First-principles data

| Crystal | Space group | Theory | Volume [Å³/atom] |
|---|---|---|---|
| BaMgS₂ | Pnma | r2SCAN+rVV10 | 26.0 |